Computed values

compound  system  theory  d_max(Rh-C) within the adsorbate [Å]  largest C-C bond length inside the adsorbate [Å]  intra-adsorbate Rh–O bond length [Å]  intra-adsorbate C–O bond length [Å]
Rh(C2H4)2(acac) adsorbed on Rh(111) precovered with 15.9 Si per nm²  1.57 nm² cell, acac: acetylacetonate  rev-vdW-DF2  2.13  1.51  2.04  1.28